Computed values

formula	system	functional	remark	result
hydroxylated monoclinic HfO2(-111), with 2.3 terminal OH, 2.3 bridging OH and 2.3 H2O per nm²	N atom (bonded to 2 C and Hf; N-C 1.44 to 1.46 Å, N-Hf 2.04 Å) of intact adsorbed Hf(NMe2)4, coverage 0.76 per nm²	r2SCAN ΔSCF on r2SCAN+rVV10 geometries	its lab check passed, but had no case like this; at best metastable, as a reacted form is lower; a bond of the surface opens	core-level N 1s binding energy (from the vacuum level of the adsorbate-free surface, calibrated to one measured line) 402.39 eV
bare AlN(10-10)	N atom (in C10H24N3W; bonded to C and W, and to Al of the surface) of reacted W(NtBu)2(NMe2)2 (split into C10H24N3W (on Al and N) and C2H6N (on Al)), coverage 0.59 per nm²	HSE06 ΔSCF on r2SCAN+rVV10 geometries	its lab check passed, but had no case like this; other products may be lower	core-level N 1s binding energy (from the vacuum level of the adsorbate-free surface, calibrated to one measured line) 402.61 eV; core-level N 1s binding-energy shift (relative to the substrate's own line) 1.49 eV
(101) surface of α-cristobalite SiO2 with a single-silanol density of 4.9 nm⁻²	N atom (in C8H21HfN2S; bonded to 2 C and Hf; one of 2 alike) of the adsorbed product of the step O-Hf(NEt2)3* + H2S → O-Hf(NEt2)2(SH)* + HNEt2 (earlier: Hf(NEt2)4 binds at O-H and loses NEt2 as HNEt2), adsorbed at an areal density of 0.61/nm²	HSE06 ΔSCF on r2SCAN+rVV10 geometries	its lab check passed, but had no case like this; the product may have lower forms	core-level N 1s binding energy (from the vacuum level of the adsorbate-free surface, calibrated to one measured line) 402.64 eV
(10-10) face of beta-Si3N4 bearing 4.5 NH2 and 4.5 NH species per square nanometre	surface N atom (bonded to 2 H and Si, and to Zr of the adsorbate; donating an H bond to N; level with the adsorbate-free surface's top heavy atom; one of 2 alike) beside intact adsorbed ZrCl4, adsorbed at an areal density of 0.76/nm²	r2SCAN ΔSCF on r2SCAN+rVV10 geometries	its lab check passed, but had no case like this	core-level N 1s binding energy (from the vacuum level of the adsorbate-free surface, calibrated to one measured line) 402.70 eV; core-level N 1s binding-energy shift (relative to the substrate's own line) 1.36 eV; initial-state part of the N 1s shift (relative to the substrate's own line) 0.88 eV; final-state (screening) part of the N 1s shift (relative to the substrate's own line) 0.48 eV
pristine monoclinic ZrO2(-111)	N atom (bonded to H, C and Si, and to Zr of the surface; donating an H bond to O) of intact adsorbed SiH2(NHtBu)2, adsorbed at an areal density of 0.75/nm²	HSE06 ΔSCF on r2SCAN+rVV10 geometries	its lab check passed, but had no case like this	core-level N 1s binding energy (from the vacuum level of the adsorbate-free surface, calibrated to one measured line) 403.22 eV
pristine Cu(111)	N atom (bonded to 2 C and Si, and to Cu of the surface) of intact adsorbed SiH3(NMe2), adsorbed at an areal density of 1.14/nm²	r2SCAN ΔSCF on r2SCAN+rVV10 geometries	its lab check passed, but had no case like this	core-level N 1s binding energy (from the Fermi level, calibrated to one measured line) 398.94 eV
TiN(111), with a full layer of NH in the places of the next N	N atom (in C6H18N3Ti; bonded to 2 H and Ti) of the adsorbed product of the step N-Ti(NEtMe)3* + NH3 → N-Ti(NH2)(NEtMe)2* + HNEtMe (earlier: Ti(NEtMe)4 binds at N-H and loses NEtMe as HNEtMe), coverage 1.08 per nm²	PBEsol ΔSCF on r2SCAN+rVV10 geometries	its lab check passed, but had no case like this; an idealized termination; the product may have lower forms; the hole is probably overscreened in this small cell	core-level N 1s binding energy (from the Fermi level, calibrated to one measured line) 397.68 eV; core-level N 1s binding-energy shift (relative to the substrate's own line) 0.25 eV
Mo(110)-(2×1) with 0.5 ML of O in threefold hollow sites	N atom (in C9H24HfN3; bonded to 2 C and Hf; one of 2 alike) of reacted Hf(NEtMe)4 (split into C9H24HfN3 (on Mo and O) and C3H8N (on Mo)), adsorbed at an areal density of 0.55/nm²	PBEsol ΔSCF on r2SCAN+rVV10 geometries	its lab check passed, but had no case like this; other products may be lower	core-level N 1s binding energy (from the Fermi level, calibrated to one measured line) 397.95 eV
clean a-Al2O3 slab	N atom (bonded to 2 C and Si, and to Al of the surface) of intact adsorbed SiMe3(NMe2), adsorbed at an areal density of 0.90/nm²	PBEsol ΔSCF on r2SCAN+rVV10 geometries	its lab check passed, but had no case like this; one small patch, and a learned potential made the glass; at best metastable, as a reacted form is lower	core-level N 1s binding energy (from the vacuum level of the adsorbate-free surface, calibrated to one measured line) 405.59 eV